Compound  Space group  System  Theory  Result
monoclinic Fe₂CoCu  P2/m  +2.4% biaxial strain in the (001) plane  DFT (PBEsol)  density of states within about 0.2 eV of the Fermi energy 0.935 states/eV per atom; mean Fermi velocity ⟨v_F⟩ 2.807 10⁵ m/s; spin polarization P close to the Fermi level -58.99 %; largest local magnetic moment (spin contribution) 2.577 μB
tetragonal La₂VAlO₆  P4/mmm  -  RPBE  net magnetization 0.19 μB/atom